Simulation summary

Q: What does r²SCAN give for tetragonal (P42/nmc) Hf0.5Zr0.5O2 doped with 3.12 at.% Ge (cation basis) (zero stress, one Zr16Hf15GeO64 special quasirandom structure (SQS)) (remark: the same calculation in r2SCAN+rVV10 missed its lab check)?
A: The energy above the polar orthorhombic phase (Pca2_1) is 24.9 meV per formula unit.

Task: estimate the LDA result for tetragonal P42/nmc HfO2 with Al substituting 6.25% of the cation sites and F substituting 3.12% of the anion sites (zero stress, one Hf30Al2O62F2 special quasirandom structure (SQS)) (remark: the same calculation in r2SCAN+rVV10 missed its lab check).
Answer: energy above the polar orthorhombic phase (Pca2_1) 32.7 meV per formula unit

Task: estimate the r²SCAN result for lutetium-doped ZrO2, monoclinic P21/c polymorph, 12.5% cation-site substitution, 3.12% of O sites vacant as compensation (zero stress, one Zr28Lu4O62 special quasirandom structure (SQS)) (remark: not checked against measurements).
Answer: energy above the polar orthorhombic phase (Pca2_1) -35.8 meV per formula unit

Q: What does LDA give for antipolar o-Hf0.5Zr0.5O2 (Pbca) containing 6.25% Gd and 6.25% Ga on a cation basis plus compensating V_O on 3.12% of the O sublattice (zero stress, one Hf14Zr14Gd2Ga2O62 special quasirandom structure (SQS)) (remark: not checked against measurements)?
A: The energy above the polar orthorhombic phase (Pca2_1) is 2.3 meV per formula unit.

Q: What does r²SCAN+rVV10 give for antipolar orthorhombic (Pbca) Hf0.5Zr0.5O2 with Gd on 12.5% of the cation sites, Si on 6.25% of the cation sites and compensating vacancies on 3.12% of the O sites (stress-free, one quasi-random Hf13Zr13Gd4Si2O62 cell) (remark: not checked against measurements; a more distorted form of the stress-free polar phase is lower)?
A: The energy above the polar orthorhombic phase (Pca2_1) is 8.5 meV per formula unit.

Task: estimate the LDA result for m-phase HfO2 (space group P21/c) with 12.5% Ce on the cation sublattice in a clustered, adjacent-site configuration (no external stress, supercell composition Hf28Ce4O64) (remark: not checked against measurements).
Answer: energy above the polar orthorhombic phase (Pca2_1) -17.1 meV per formula unit

Q: What does PBEsol give for tetragonal (P42/nmc) HfO2 with Al on 12.5% of the cation sites and compensating vacancies on 3.12% of the O sites, with the dopants clustered on neighbouring sites (no external stress, supercell composition Hf28Al4O62) (remark: the same calculation in r2SCAN+rVV10 missed its lab check; the tetragonal cell is distorted, and is tetragonal only on average)?
A: The energy above the polar orthorhombic phase (Pca2_1) is -0.7 meV per formula unit.

Task: estimate the r²SCAN result for Te-doped m-HfO2 (P21/c), 12.5 cat% Te (zero stress, one Hf28Te4O64 special quasirandom structure (SQS)) (remark: not checked against measurements).
Answer: energy above the polar orthorhombic phase (Pca2_1) -60.0 meV per formula unit

Task: estimate the LDA result for monoclinic (P21/c) HfO2 with In on 3.12% of the cation sites and Nb on 3.12% of the cation sites (stress-free, one quasi-random Hf30InNbO64 cell) (remark: not checked against measurements).
Answer: energy above the polar orthorhombic phase (Pca2_1) -46.4 meV per formula unit

Task: estimate the HSE06 on r²SCAN+rVV10 geometries result for antipolar orthorhombic (Pbca) HfO2 with La on 3.12% of the cation sites and Ta on 3.12% of the cation sites (stress-free, one quasi-random Hf30LaTaO64 cell) (remark: not checked against measurements).
Answer: energy above the polar orthorhombic phase (Pca2_1) -13.1 meV per formula unit

Task: estimate the r²SCAN+rVV10 result for Ti-doped Pbcn HfO2 (9.38 cat.% Ti) (zero stress, one Hf29Ti3O64 special quasirandom structure (SQS)) (remark: not checked against measurements).
Answer: energy above the polar orthorhombic phase (Pca2_1) 34.0 meV per formula unit

Q: What does r²SCAN+rVV10 give for Ti-doped m-ZrO2 (P21/c), 25 cat% Ti (zero stress, one Zr24Ti8O64 special quasirandom structure (SQS)) (remark: not checked against measurements)?
A: The energy above the polar orthorhombic phase (Pca2_1) is -51.1 meV per formula unit.

Task: estimate the r²SCAN result for non-polar orthorhombic (Pbcn) HfO2 with W on 6.25% of the cation sites and compensating vacancies on 3.12% of the cation sites (stress-free, one quasi-random Hf29W2O64 cell) (remark: not checked against measurements).
Answer: energy above the polar orthorhombic phase (Pca2_1) 2.6 meV per formula unit

Q: What does PBEsol give for La/Ta co-doped tetragonal HfO2 (P42/nmc) with 6.25% La and 6.25% Ta on the cation sites (zero stress, one Hf28La2Ta2O64 special quasirandom structure (SQS)) (remark: the same calculation in r2SCAN+rVV10 missed its lab check; the tetragonal cell is distorted, and is tetragonal only on average)?
A: The energy above the polar orthorhombic phase (Pca2_1) is 37.7 meV per formula unit.

Task: estimate the PBEsol result for Hf0.5Zr0.5O2 in the monoclinic P21/c structure, Ge content 6.25% of cation sites, uncompensated oxygen-vacancy content 3.12% of oxygen sites (zero stress, one Hf15Zr15Ge2O62 special quasirandom structure (SQS)) (remark: not checked against measurements).
Answer: energy above the polar orthorhombic phase (Pca2_1) -33.1 meV per formula unit

Task: estimate the r²SCAN result for Y-substituted Pbca HfO2 (6.25% of cation sites) carrying both compensating (1.56%) and uncompensated (1.56%) vacancies on the O sublattice (zero stress, one Hf30Y2O62 special quasirandom structure (SQS)) (remark: not checked against measurements).
Answer: energy above the polar orthorhombic phase (Pca2_1) -7.5 meV per formula unit

Q: What does LDA give for tetragonal (P42/nmc) HfO2 with Y on 3.12% of the cation sites and F on 1.56% of the anion sites (stress-free, one quasi-random Hf31YO63F cell) (remark: the same calculation in r2SCAN+rVV10 missed its lab check)?
A: The energy above the polar orthorhombic phase (Pca2_1) is 65.6 meV per formula unit.

Task: estimate the r²SCAN+rVV10 result for P42/nmc-phase HfO2 with 12.5% W cation substitution compensated by vacancies on 6.25% of the cation sites (zero stress, one Hf26W4O64 special quasirandom structure (SQS)) (remark: this method missed its lab check; the tetragonal cell is distorted, and is tetragonal only on average).
Answer: energy above the polar orthorhombic phase (Pca2_1) 18.1 meV per formula unit

Task: estimate the PBEsol result for Sc/Ta co-doped tetragonal Hf0.5Zr0.5O2 (P42/nmc) with 12.5% Sc and 12.5% Ta on the cation sites (zero stress, one Hf12Zr12Sc4Ta4O64 special quasirandom structure (SQS)) (remark: the same calculation in r2SCAN+rVV10 missed its lab check).
Answer: energy above the polar orthorhombic phase (Pca2_1) 48.8 meV per formula unit

Q: What does r²SCAN give for antipolar o-HfO2 (Pbca) containing 12.5% La and 6.25% Ti on a cation basis plus compensating V_O on 3.12% of the O sublattice (zero stress, one Hf26La4Ti2O62 special quasirandom structure (SQS)) (remark: not checked against measurements; the polar phase is strongly distorted)?
A: The energy above the polar orthorhombic phase (Pca2_1) is -6.6 meV per formula unit.

Task: estimate the r²SCAN+rVV10 result for Ti-doped antipolar orthorhombic Pbca ZrO2 with 18.8% of the cation sites occupied by Ti (zero stress, one Zr26Ti6O64 special quasirandom structure (SQS)) (remark: not checked against measurements).
Answer: energy above the polar orthorhombic phase (Pca2_1) -2.1 meV per formula unit

Task: estimate the PBEsol result for tetragonal (P42/nmc) ZrO2 with Y on 6.25% of the cation sites and compensating vacancies on 1.56% of the O sites (stress-free, one quasi-random Zr30Y2O63 cell) (remark: the same calculation in r2SCAN+rVV10 missed its lab check).
Answer: energy above the polar orthorhombic phase (Pca2_1) -2.4 meV per formula unit

Task: estimate the r²SCAN+rVV10 result for tetragonal (P42/nmc) Hf0.5Zr0.5O2 with Al on 6.25% of the cation sites, compensating vacancies on 1.56% of the O sites and uncompensated vacancies on 3.12% of the O sites (stress-free, one quasi-random Hf15Zr15Al2O61 cell) (remark: this method missed its lab check).
Answer: energy above the polar orthorhombic phase (Pca2_1) 19.2 meV per formula unit

Task: estimate the HSE06 on r²SCAN+rVV10 geometries result for Pbca HfO2 doped with 3.12% Si on the cation sublattice plus 3.12% uncompensated vacancies on the O sublattice (zero stress, one Hf31SiO62 special quasirandom structure (SQS)) (remark: not checked against measurements).
Answer: energy above the polar orthorhombic phase (Pca2_1) -23.3 meV per formula unit

Task: estimate the LDA result for tetragonal (P42/nmc) Hf0.5Zr0.5O2 with Y on 6.25% of the cation sites, Gd on 6.25% of the cation sites and compensating vacancies on 3.12% of the O sites (stress-free, one quasi-random Hf14Zr14Y2Gd2O62 cell) (remark: the same calculation in r2SCAN+rVV10 missed its lab check; the tetragonal cell is distorted, and is tetragonal only on average; nearer to cubic than to tetragonal).
Answer: energy above the polar orthorhombic phase (Pca2_1) -41.6 meV per formula unit

Q: What does LDA give for t-ZrO2:Y (P42/nmc) with 12.5% Y on the cation sublattice and 3.12% charge-compensating V_O on the O sublattice (zero stress, one Zr28Y4O62 special quasirandom structure (SQS)) (remark: the same calculation in r2SCAN+rVV10 missed its lab check; a more distorted form of the stress-free polar phase is lower)?
A: The energy above the polar orthorhombic phase (Pca2_1) is -73.5 meV per formula unit.

Q: What does HSE06 on r²SCAN+rVV10 geometries give for manganese-doped HfO2, monoclinic P21/c polymorph, 6.25% cation-site substitution, 3.12% of O sites vacant as compensation (zero stress, one Hf30Mn2O62 special quasirandom structure (SQS)) (remark: not checked against measurements)?
A: The energy above the polar orthorhombic phase (Pca2_1) is -67.0 meV per formula unit.

Task: estimate the r²SCAN result for HfO2:Sc,F (P21/c monoclinic) with 12.5% cation-site Sc and 6.25% anion-site F (zero stress, one Hf28Sc4O60F4 special quasirandom structure (SQS)) (remark: not checked against measurements).
Answer: energy above the polar orthorhombic phase (Pca2_1) -60.1 meV per formula unit

Q: What does r²SCAN give for In,Ta:Hf0.5Zr0.5O2, orthorhombic Pbcn, 12.5% In + 12.5% Ta on cation sites (zero stress, one Hf12Zr12In4Ta4O64 special quasirandom structure (SQS)) (remark: not checked against measurements)?
A: The energy above the polar orthorhombic phase (Pca2_1) is -2.5 meV per formula unit.

Task: estimate the PBEsol result for orthorhombic antipolar ZrO2 (space group No. 61, Pbca) containing gadolinium on 18.8% of its cation sites and charge-balancing oxygen vacancies on 4.69% of its O sites (zero stress, one Zr26Gd6O61 special quasirandom structure (SQS)) (remark: not checked against measurements; the polar phase is strongly distorted; a more distorted form of the stress-free polar phase is lower; the antipolar phase is strongly distorted; a more distorted form of the stress-free antipolar phase is lower).
Answer: energy above the polar orthorhombic phase (Pca2_1) -11.7 meV per formula unit

Q: What does r²SCAN give for non-polar orthorhombic (Pbcn) HfO2 with Se on 6.25% of the anion sites (stress-free, Hf32O60Se4 cell) (remark: not checked against measurements)?
A: The energy above the polar orthorhombic phase (Pca2_1) is -51.0 meV per formula unit.

Task: estimate the r²SCAN+rVV10 result for monoclinic (P21/c) HfO2 with Y on 12.5% of the cation sites, Si on 6.25% of the cation sites and compensating vacancies on 3.12% of the O sites (stress-free, one quasi-random Hf26Y4Si2O62 cell) (remark: not checked against measurements; the polar phase is strongly distorted).
Answer: energy above the polar orthorhombic phase (Pca2_1) -7.1 meV per formula unit